Computed values

Mo65Al35 in amorphous form (melt-and-quench method) was studied in PBEsol (remark: a learned potential made the glass), where its mass density (ρm) equals 7.75 g/cc. A Zn atom (bonded to 4 O; 3.52 Å from the defect) at an O vacancy holding one H (charge +1; as H on metal; the missing O was bonded to 3 Ga; nearest metals Ga at 1.7 Å, Ga at 1.9 Å, Ga at 2.0 Å, Zn at 3.5 Å and Zn at 3.5 Å) in amorphous phase of In-Ga-Zn-O with 1:3:2 cation stoichiometry was studied in LAK on r2SCAN geometries (remark: such values missed their lab check; a learned potential made the glass; the sign means little, as η is near 1), where its ⁶⁷Zn quadrupolar coupling constant C_Q equals -6.6 MHz.